Simulation summary

crystal  space group  system  functional  remark  result
AuTiZn2  -  (110)-oriented film, thickness of about 9 Å, with substitution of the outermost Zn by Mg  DFT (r2SCAN)  -  electronic DOS in a window of about ±0.2 eV centered on the Fermi energy 0.549 states/eV per atom
Ge2O8ScTa  No. 82  Mo on the Ta site, 1/4 substitution  hybrid DFT (HSE06)  -  substitutional energy 4.54 eV
CoMoNi2  No. 63  (0 0 1)-oriented surface, thickness t = 4.1 Å  hybrid DFT (HSE06)  -  calculated band gap E_g 0.00 eV
Ga5P2AsSb2  C2  neutral Ga vacancy (site 3 of 5), 30-atom cell  DFT (r2SCAN)  -  mean outward NN displacement Δr around the defect -0.316 Å; largest atomic shift in the host crystal 0.480 Å
ordered Rb0.5Li0.5Br  No. 129  (1 0 0)-oriented surface, thickness t = 10.0 Å  hybrid DFT (HSE06)  -  calculated minimum direct band gap 5.424 eV
AgCu8Se6  No. 148  Te on the Se site, 1/12 substitution  DFT (LDA)  -  electronic DOS in a window of about ±0.4 eV centered on the Fermi energy 0.528 states/eV per atom
BiP3Pd8  No. 8  -  DFT (r2SCAN)  -  density ρ 9.918 g cm⁻³; average nearest-neighbour interatomic distance 2.396 Å; cell length a 16.47 Å; b lattice parameter 3.752 Å; lattice parameter c 6.264 Å; conventional-cell β 94.13 °
PPt5Sc  No. 123  neutral Sc antisite on the Pt site (11-fold site), 28-atom supercell  r2SCAN+SOC  -  electronic DOS in a window of about ±0.4 eV centered on the Fermi energy 0.303 states/eV per atom
FeINaO6  No. 149  (11-20)-oriented surface, thickness t = 7.5 Å  vdW-DF2  doubtful  workfunction 7.17 eV
PdTe4V  No. 8  isolated sheet, 1-layer slab  HSE03  -  magnetic moment per atom 0.17 μB/atom
Co8Pt  No. 139  neutral interstitial O atom, 27-atom supercell  r2SCAN+rVV10  -  electronic DOS in a window of about ±0.4 eV centered on the Fermi energy 0.810 states/eV per atom; spin polarization near E_F -67.19 %; total spin magnetic moment of the cell 46.6 Bohr magnetons; maximum local spin moment 2.024 Bohr magnetons
GeS3Zn  No. 148  -  HSE06+D3  -  calculated band gap E_g 1.96 eV